GW (G₀W₀@r2SCAN) run on AlAsGaP (Pmm2, #25) finished: theoretical band gap Eg = 2.00 eV
HSE06+BSE run on PbC2O4 (C2/c), +0.8% biaxial strain in the (010) plane finished: binding energy of the first direct exciton = 1.571 eV, refractive index at λ = 589 nm from the Bethe–Salpeter equation = 2.076